{"formula": "SiO2(101) surface (α-cristobalite) bearing 4.9 OH/nm² as single silanols", "case": "reaction O-H* + Co(acac)3 → O-Co(acac)2* + Hacac (first ligand exchange), surface cell area 1.63 nm²", "xc": "ωB97M-V//r2SCAN+rVV10", "remark": "r2SCAN+rVV10 missed its lab check on barriers; the saddle may be that of another motion", "overall barrier (largest rise from any state to a later one, desorption included) [eV]": 1.88}